Compound, Space group, Method, Unit-cell parameter a [angstrom], b-axis length [angstrom], Unit-cell parameter c [angstrom], Volumetric mass density [g/cm^3], Mean nearest-neighbour distance [angstrom], Lattice parameter β (conventional cell) [deg]
TaNbO5 (tantalum niobium oxide), #11, DFT (PBE), 3.957, 3.854, 13.06, 5.902, 1.883, 90.04